First-principles data

Q: What does HSE06 give for KYIn2I2Cl4 [P1, #1] (remark: doubtful: the cell and its end members may not have kept one structure)?
A: The alloy formation enthalpy from the R3 parent compounds KYIn2Cl6 and KYIn2I6 is 3.433 meV per atom.